Task: estimate the r2SCAN+U result for Magnéli phase V₉O₁₇.
Answer: capacity on filling it with Li 36 mAh/g

Q: What does the study of doping limits (r2SCAN+rVV10, against HSE06's band edges) give for orthorhombic Mg₂PN₃ (space group #36)?
A: The n-type doping limit below the conduction-band bottom is 1.31 eV, the p-type doping limit above the valence-band top is -0.09 eV and the lower doping limit is -0.09 eV.

Task: estimate the r2SCAN+U result for the (010) face of triclinic CuNbO₃F (space group #2).
Answer: ionization potential 7.76 eV

Q: What does r2SCAN give for SrCu2GeSe4 (space group Ama2)?
A: The shear modulus is 25 GPa and the Young's modulus is 64 GPa.

Task: estimate the r2SCAN result for SrAg8In4 (space group I4/mmm).
Answer: density 8.63 g/cm³, energy above competing phases 70 meV/atom, cohesive energy 2.75 eV/atom and states at Fermi level 0.32 per eV per atom

Q: What does HSE06 give for tetragonal Zn₂SiTe₄ (space group #121)?
A: The volume is 30.9 Å³/atom.

Q: What does a learned potential, on slabs that it relaxed and DFT didn't give for Na4SeO5 (space group P-1)?
A: The mean surface energy of the equilibrium shape, from slabs that a learned potential relaxed and DFT didn't is 0.68 J/m², the share of the equilibrium shape on its main form of face, from slabs that a learned potential relaxed and DFT didn't is 20 %, the flatness of the equilibrium shape, from slabs that a learned potential relaxed and DFT didn't is 1.1, the elongation of the equilibrium shape, from slabs that a learned potential relaxed and DFT didn't is 1.08 and the sphericity of the equilibrium shape, from slabs that a learned potential relaxed and DFT didn't is 0.93.

Task: estimate the r2SCAN result for tetragonal Mg₂Cd₂Te₃Se (space group #115).
Answer: electronic permittivity by r2SCAN 5.97